Simulation summary

crystal & symmetry & case & functional & remark & result \\
\hline
the reaction Ta(NH)F3* → Ta(HF)NF2* on N-terminated ε-TaN(10-11) & - & - & r2SCAN+rVV10//rev-vdW-DF2 & the same calculation in rev-vdW-DF2 missed its lab check; a lower path, on which other bonds change too, may exist; the barrier may be too low, as DFT didn't follow the whole path; a much lower path may exist & activation barrier from the adsorbed reactant 2.63 eV \\
zircon-type hafnium silicate & - & H interstitial next to the H interstitial, charge -1, spin 1/2, about C2 symmetry, nucleus: O with 1 Si at 1.74 Å and 2 Hf at 2.10 to 2.11 Å, 2.1 Å from the atom with the most spin, mean of 2 alike & HSE06 & this charge is never the stable one & principal ¹⁷O hyperfine value (smallest in size) 7.43 MHz; principal ¹⁷O hyperfine value (middle in size) 8.06 MHz; principal ¹⁷O hyperfine value (largest in size) -8.85 MHz; core-polarization part of the isotropic ¹⁷O hyperfine coupling 3.79 MHz \\
the reaction Al(CH3)3F* + TiF3* → Al(CH3)2F* + Ti(CH3)F3* on Al-terminated Al3Ti(110) & - & - & harmonic transition-state theory on RPBE//rev-vdW-DF2 & - & log10 of the forward rate constant in s⁻¹ (200 °C, per site at unit coverages) 9.6; log10 of the forward rate constant in s⁻¹ (300 °C, per site at unit coverages) 10.1; log10 of the forward rate constant in s⁻¹ (400 °C, per site at unit coverages) 10.5; log10 of the backward rate constant in s⁻¹ (300 °C, per site at unit coverages) 5.8 \\
amorphous SiO2 & - & reaction Si-O + H2S → Si-SH + H-O of one molecule with one Si-O bond, at one 1.61 Å bond picked as typical, with the attacked Si bonded to 4 O, and the leaving O to 2 Si at an angle of 158° to the bond, with the molecule beside it, before it reacts & r2SCAN+rVV10 & a learned potential made the glass & distance from the attacked Si to the leaving O 1.60 Å; distance from the attacked Si to the molecule's S 6.50 Å; distance from the molecule's S to the transferred H 1.34 Å; distance from the leaving O to the transferred H 5.74 Å \\
surface reaction TiCl$_{4}$* + SiCl$_{3}$* ⟶ TiCl$_{3}$* + SiCl$_{4}$* on the Si-terminated C54-TiSi$_{2}$(111) slab & - & - & r2SCAN+rVV10//rev-vdW-DF2 & this method puts whole depositions too far uphill & reaction energy (each species adsorbed separately) 0.53 eV \\
non-crystalline InGaZnO$_{4}$ formed by cooling at 3 kelvin per picosecond & - & O atom (bonded to 2 In and 2 Zn at 1.97 to 2.17 Å), sample 7, generated by quenching, no defect introduced & r²SCAN & such values missed their lab check; a learned potential made the glass & quadrupole coupling C_Q of ¹⁷O 1.85 MHz; field-gradient asymmetry η 0.58 \\
ordered Hf$_{0.5}$Zr$_{0.5}$O$_{2}$ & #7 & Au substituting for Hf, atomically ordered alloy, global-minimum geometry for each charge state q & HSE06 & the supercell may bias an open shell's anisotropy; not checked against measurements & transition level above the valence band top at a hydrostatic volume change of -1.5% (0/-1) 1.475 eV; transition level above the valence band top at a hydrostatic volume change of +1.5% (0/-1) 1.492 eV; transition level above the valence band top at -2% biaxial strain in the (001) plane (0/-1) 1.370 eV; transition level above the valence band top at +2% biaxial strain in the (001) plane (0/-1) 1.586 eV; transition level above the valence band top at -1% strain under uniaxial stress along [100] (0/-1) 1.464 eV; transition level above the valence band top at +1% strain under uniaxial stress along [100] (0/-1) 1.502 eV \\
adsorbate-free Pt(111) & - & etch step CH3Cl(g) → CH3 (on 1 Pt) + Cl (on 3 Pt) (CH3Cl breaking its C-Cl bond), simulation cell with a 1.07 nm² cross-section parallel to the surface & rev-vdW-DF2//r2SCAN+rVV10 & not checked against measurements; its electronic state is in doubt & adsorption energy before reaction (negative if bound) -0.47 eV; reaction energy (from the separated reactants to the product) -1.15 eV \\
zincblende Si$_{0.5}$Ge$_{0.5}$ & - & Si-site vacancy next to C substituting for Si, an ordered alloy, charge +1, spin 1/2, about Cs symmetry, nucleus: Ge with 1 C at 2.08 Å and 3 Si at 2.44 Å, 3.41 Å from the atom with the most spin & DD-PBE0 on HSE06 geometries & sensitive to the k-mesh & net spin on the atom (in its Voronoi cell) 0.018 electrons \\
reaction FeO(OH)$_{2}$(g) + e⁻ → FeO(OH)⁻(g) + OH(g) & - & - & B2GP-PLYP-D3(BJ)//ωB97X-D3(BJ) & not checked against measurements; the double hybrid and the other functionals disagree; spin-contaminated & thermochemical threshold energy at 0 K -0.13 eV \\
amorphous HfO$_{2}$ with 6.7 OH per 100 Å² of surface & - & iodoethane adsorbed, 1.19 nm² surface unit cell, gas-phase pressure of 10 Pa & transition-state theory on HSE06-D3(BJ)//r2SCAN+rVV10 & not checked against measurements; one patch of a glass that a learned potential made & log10 of the equilibrium fractional coverage by the intact molecule, ignoring reactions (250 °C) -3.2 \\
removal of one iodine atom from an isolated RuI$_{2}$ molecule to leave RuI & - & - & PBE0-D3(BJ)//ωB97X-D3(BJ) & not checked against measurements; includes a large, rough spin-orbit shift & bond dissociation energy at 0 K 2.84 eV \\
In-Ga-Zn oxide (amorphous, 5:1:3 metal atomic ratio) & - & O atom (bonded to 1 In, 1 Ga and 1 Zn; to 2 In, 1 Ga and 1 Zn without the defect; 3.28 Å from the defect) at interstitial H (charge +1; as a hydroxyl; nearest metals Zn at 2.6 Å, In at 2.8 Å, Zn at 2.8 Å, In at 2.9 Å and Ga at 3.0 Å) & LAK on r2SCAN geometries & such values missed their lab check; a learned potential made the glass; includes a lasting rearrangement of the glass & quadrupole coupling C_Q of ¹⁷O 4.21 MHz \\
gas-phase dissociative electron attachment e⁻ + SnH(NMe2) → SnH + NMe2⁻ & - & - & CCSD(T)//ωB97X-D3(BJ) & not checked against measurements & thermochemical threshold energy at 0 K 2.27 eV \\
a shorted capacitor of wurtzite AlN (0001) between RuAl(110) electrodes & - & 8 cation planes thick, CsCl-type RuAl strained to fit the film, abrupt single-domain model & LDA on r2SCAN+rVV10 geometries & the same calculation in HSE06 missed its lab check; the electrode is strained by up to 6.2%; an electrode reconstructed & electron barrier (interface that the polarization points away from) 2.30 eV; electron barrier (interface that the polarization points toward) 2.58 eV; hole barrier (interface that the polarization points away from) 2.03 eV; hole barrier (interface that the polarization points toward) 1.75 eV \\
interstitial H in a non-crystalline In-Ga-Zn mixed oxide (In:Ga:Zn = 1:3:2 by moles of metal) & - & defect charge -1, H bridging Ga and In at 1.82 and 2.10 Å respectively, H to nearest O 2.35 Å & r²SCAN & a learned potential made the glass; this method's wavenumbers just missed their lab check & highest harmonic wavenumber of H 1191 cm-1; Bader charge of H -0.52 e \\
V_O + F near the interface of a-SiO$_{2}$ on a-InGaZnO$_{4}$ & - & distance from interface 2 into the amorphous InGaZnO$_{4}$: 1.2 Å & r²SCAN & one site in one model; includes a wider rearrangement of the stack; a lower structure may be missing; not checked against measurements & passivation reaction energy (negative if exothermic) exchanging atoms with F2 molecules (Fermi level at mid-gap of amorphous InGaZnO4) -4.12 eV; passivation reaction energy (negative if exothermic) from HF, releasing 1/2 H2 (Fermi level at mid-gap of amorphous InGaZnO4) -1.30 eV \\
gas-phase reaction of Co(CO)$_{2}$(NO) with HCl giving the oxidative-addition product CoHCl(CO)$_{2}$(NO) & - & - & PW6B95-D3(BJ)//ωB97X-D3(BJ) & the same calculation in ωB97M-V missed its lab check on transition metals' reaction enthalpies; spin-contaminated; the path may end in a higher isomer of the product & reaction enthalpy at 298 K -11.4 kJ/mol \\
the reaction CH3C(O)NCH* → CH3C(O)NC* + H* on Ru(0001) & - & - & RPBE//rev-vdW-DF2 & - & activation barrier from the adsorbed reactant 0.38 eV \\
the gas-phase reaction LaCp2(CF3) → LaCp2 + CF3 & - & - & PBE0-D3(BJ) & - & La-C distance to the leaving ligand in the reactant 2.550 Å; total Wiberg-Mayer bond order to the leaving ligand 0.61; relaxed force constant of the bond that breaks 120 N/m; Bader charge on the leaving ligand in the reactant -0.75 e; electronic dissociation energy to unrelaxed fragments 407 kJ/mol \\
Sc(Me-amd)2 adsorbed on Sc/Si-terminated ScSi(010) (axes c < a < b) & - & Me-amd: N,N'-dimethylacetamidinate & optB88-vdW//rev-vdW-DF2 & the same calculation in rev-vdW-DF2 missed its lab check; the program warned about an electronic state & formation energy (against Sc(s), CH4(g), NH3(g) and H2(g)) 2.63 eV \\
an adlayer of EtCp on Mo(110) & - & 1.75 nm² cell & r2SCAN+rVV10//rev-vdW-DF2 & not checked against measurements & mean formation energy per adsorbate (0.6 per nm², against CH4(g) and H2(g)) 5.13 eV; mean formation energy per adsorbate (1.1 per nm², against CH4(g) and H2(g)) 5.12 eV; mean formation energy per adsorbate (1.7 per nm², against CH4(g) and H2(g)) 5.19 eV; mean formation energy per adsorbate (2.3 per nm², against CH4(g) and H2(g)) 5.26 eV; mean formation energy per adsorbate (2.9 per nm², against CH4(g) and H2(g)) 5.44 eV; mean formation energy per adsorbate (3.4 per nm², against CH4(g) and H2(g)) 5.86 eV \\
surface reaction SiCl$_{3}$N(C(CH$_{3}$)(NCH$_{3}$))(CH$_{3}$)(ads) → SiCl$_{2}$N(C(CH$_{3}$)(NCH$_{3}$))(CH$_{3}$)(ads) + Cl(ads) on NiSi(111) (Ni/Si termination) & - & - & harmonic transition-state theory on rev-vdW-DF2 & this method missed its lab check on barriers & log10 of the backward rate constant in s⁻¹ (300 °C, per site at unit coverages) -9.3; log10 of the reaction probability per collision from the gas (300 °C) -3.5 \\
the Σ3 (110) twist grain boundary in rock-salt TiN & - & - & RPBE & not checked against measurements & grain boundary energy 2.100 J/m² \\